Calculations on the reaction O-H* + Sn(NMe2)4 → O-Sn(NMe2)3* + HNMe2 (first ligand exchange) on Ge(100)-(2×1) with 0.5 ML OH and 0.5 ML H, one of each per dimer, every OH on the same side of the dimer row (periodic surface cell, 1.28 nm²) with r²SCAN+rVV10 yield a zero-point energy correction to the activation energy from the adsorbed state of -0.07 eV, a ZPE contribution to the saddle-point energy relative to the separated reactants of -0.05 eV, a change in the pre-reaction adsorption energy on including ZPE of 0.02 eV and a ZPE correction to the reaction energy, separated reactants → separated products of 0.02 eV.